When the reaction Al(CH3)3* + MoO2I2* → Al(CH3)3I* + MoO2I* on Mo(110) is calculated with harmonic transition-state theory on RPBE//rev-vdW-DF2 (remark: an adsorbate has partly split; a pose with a barely broken bond is lower; a bond is so stretched that an adsorbate may be little more than its pieces; close to its periodic image, so may depend on the cell's size; only an estimate, as no saddle converged), the log10(k_rev/s⁻¹) at 300 °C, per site at unit coverages is 4.9.

We ran harmonic transition-state theory on RPBE//rev-vdW-DF2 on SiH2OC(CF3)(CHC(CF3)(O))(a) → SiHOC(CF3)(CHC(CF3)(O))(a) + H(a) on ruthenium(0001) and found that its log10(k_rev/s⁻¹) at 300 °C, per site at unit coverages is 12.7.

We ran harmonic transition-state theory on RPBE//rev-vdW-DF2 on the reaction TiBr4* + SiCl3* → TiBr3* + SiBrCl3* on Si-terminated C49-TiSi2(021) (axes a < c < b) (remark: the surface itself rearranges; the path may rise further; only an estimate, as no saddle converged; further bonds break past the saddle) and found that its log10(k_rev/s⁻¹) at 300 °C, per site at unit coverages is 13.1.

We ran harmonic transition-state theory on r2SCAN+rVV10//rev-vdW-DF2 on the surface reaction SiH3F_ads → SiH2F_ads + H_ads on single-crystal Rh(111) (remark: the same calculation in rev-vdW-DF2 missed its lab check on barriers; it probably has a faster way to split; no saddle was found on the path; the slab's lower magnetic state isn't used; a reactant or product has no intact minimum; further bonds break past the saddle) and found that its log10(k_rev/s⁻¹) at 300 °C, per site at unit coverages is -0.8.

When the reaction RhF6* + AlCl2* → RhF5* + AlCl2F* on the Al/Rh-terminated RhAl(110) surface is calculated with harmonic transition-state theory on r2SCAN+rVV10//rev-vdW-DF2 (remark: the same calculation in rev-vdW-DF2 missed its lab check on barriers; only an estimate, as no saddle converged), the log10(k_rev/s⁻¹) at 300 °C, per site at unit coverages is -24.3.

When the surface reaction NH3_ads + I_ads → NH2_ads + HI_ads on Si-terminated tetragonal MoSi2(112) is calculated with harmonic transition-state theory on r2SCAN+rVV10//rev-vdW-DF2 (remark: the same calculation in rev-vdW-DF2 missed its lab check on barriers), the log10(k_rev/s⁻¹) at 300 °C, per site at unit coverages is 12.2.

We ran harmonic transition-state theory on r2SCAN+rVV10//rev-vdW-DF2 on the reaction cyclo[CCHCHCHCH]* → CHCHCHCHC* on Ni/Si-terminated NiSi(010) (axes b < a < c) (remark: the same calculation in rev-vdW-DF2 missed its lab check on barriers; the surface itself rearranges) and found that its log10 kr (s⁻¹) for the reverse reaction at 300 °C is -2.8.

We ran harmonic transition-state theory on r2SCAN+rVV10//rev-vdW-DF2 on cleavage of fluorine from surface-bound Al(CH3)2ClF, with Al(CH3)2Cl and F both staying adsorbed, on Al3Ti(110) terminated by aluminum (remark: the same calculation in rev-vdW-DF2 missed its lab check on barriers; an adsorbate has partly split) and found that its log10(k_rev/s⁻¹) at 300 °C, per site at unit coverages is 8.2.

When the reaction of adsorbed TiBr4 with adsorbed AlH3 to give adsorbed AlH3Br and adsorbed TiBr3 on Al-terminated γ-TiAl(110) is calculated with harmonic transition-state theory on RPBE//rev-vdW-DF2 (remark: a bond is so stretched that an adsorbate may be little more than its pieces; may include the slab's own magnetism; a lower path, on which other bonds change too, may exist), the log10(k_rev/s⁻¹) at 300 °C, per site at unit coverages is 0.4.